DFT results

Ti2ZnAl(102) surface [No. 123]
functional: DFT-r2SCAN
work function: 4.4 eV

Zr2Mo2C3(10-17) surface [No. 166]
functional: DFT-r2SCAN
work function: 3.8 eV

Cr2Te3(2-1-12) surface [No. 163]
functional: DFT-r2SCAN
work function: 5.1 eV

YThCo4B4 [P4/mmm], (116) surface, no spin
functional: DFT-r2SCAN
work function: 3.6 eV

W3Mo4(107) surface [No. 139]
functional: DFT-r2SCAN
work function: 4.6 eV

Zr4CuP [P4/mcc], (310) surface
functional: DFT-r2SCAN
work function: 3.6 eV

Sc2Ni2Zn(310) surface [No. 83], no spin
functional: DFT-r2SCAN
work function: 3.5 eV

V5Ge3C(11-20) surface [No. 193]
functional: DFT-r2SCAN
work function: 4.7 eV

V12CrSi3 [Pmmm], (101) surface
functional: DFT-r2SCAN
work function: 4.2 eV

Ti2Si(211) surface [No. 140]
functional: DFT-r2SCAN
work function: 4.2 eV

tr3-CaSi2(10-14) surface
functional: r2SCAN+rVV10
work function: 3.3 eV

V5C2(041) surface [No. 12]
functional: DFT-r2SCAN
work function: 3.7 eV